Computed values

Formula  Case  Functional  Remark  Result
gas-phase reaction BH3(OMe2) → BH3 + Me2O  -  ωB97M-V//PBE0-D3(BJ)  this method missed its lab check  bond dissociation enthalpy at 298 K 81.5 kJ/mol; reaction Gibbs free energy at 298 K and 1 bar 39 kJ/mol; reaction Gibbs free energy at 500 K and 1 bar 10 kJ/mol; reaction Gibbs free energy at 700 K and 1 bar -18 kJ/mol
gas-phase reaction Fe(triaz)2 → Fe(triaz) + triaz  triaz: 1,3-diisopropyltriazenido  ωB97M(2)//PBE0-D3(BJ)  not checked against measurements; a ground state's spin is unsure  bond dissociation enthalpy at 298 K 415.2 kJ/mol
gas-phase reaction CdMe2 → CdMe + Me  -  PBE0-D3(BJ)  the same calculation in ωB97M-V missed its lab check  bond dissociation enthalpy at 298 K 254.0 kJ/mol; entropy of reaction at 298 K and 1 bar 152 J/(mol K)
gas-phase reaction VOF3 → VOF2 + F  -  ωB97M(2)//PBE0-D3(BJ)  -  bond dissociation enthalpy at 298 K 497.6 kJ/mol
the gas-phase reaction TeMeEt → TeMe + Et  -  r2SCAN-D4//PBE0-D3(BJ)  spin-orbit coupling is treated only roughly  bond dissociation enthalpy at 298 K 189.8 kJ/mol
gas-phase reaction BCl2(Me-amd) → BCl2 + Me-amd  Me-amd: N,N'-dimethylacetamidinato  ωB97M-V//PBE0-D3(BJ)  not checked against measurements  bond dissociation enthalpy at 298 K 524.7 kJ/mol; reaction Gibbs free energy at 298 K and 1 bar 469 kJ/mol; reaction Gibbs free energy at 500 K and 1 bar 430 kJ/mol; reaction Gibbs free energy at 700 K and 1 bar 391 kJ/mol
gas-phase reaction Ir(allyl)(chd) → Ir(allyl) + chd  chd: 1,3-cyclohexadiene  PBE0-D3(BJ)  not checked against measurements  bond dissociation enthalpy at 298 K 325.5 kJ/mol; entropy of reaction at 298 K and 1 bar 187 J/(mol K)
the gas-phase reaction SbMe2(iBu) → SbMe2 + iBu  -  ωB97M(2)//PBE0-D3(BJ)  -  bond dissociation enthalpy at 298 K 246.7 kJ/mol